Simulation summary

formula, symmetry, theory, result
rhombohedral Co2Cu2Ti, "R-3m, no. 166", EAM (force field), lowest optical phonon at the zone centre (negative if imaginary) 60.62 cm⁻¹
hexagonal Al3Mo, "P6_3/mmc, no. 194", MACE-MPA-0 (machine-learned potential), formation energy -0.19 eV/atom
B2 PtAl, Pm-3m, hybrid DFT (HSE06), density of states within about 0.2 eV of the Fermi level 0.256 states/eV per atom; mean Fermi velocity 13.01 10⁵ m/s
trigonal MoS2Se2Te2W2, "P3m1, no. 156", PBEsol+DMFT, largest lasting moment of a d shell in the paramagnet 0.000 μB; largest instantaneous moment of a d shell 1.761 μB; mass enhancement of the quasiparticles 1.012